{"formula": "parahopeite (Zn₃(PO₄)₂·4H₂O)", "experimental value": "formation enthalpy -4077.8 kJ/mol for Zn3(PO4)2(H2O)4 (parahopeite, 298 K)", "xc": "r2SCAN meta-GGA", "formation energy per atom [eV atom⁻¹]": -1.62}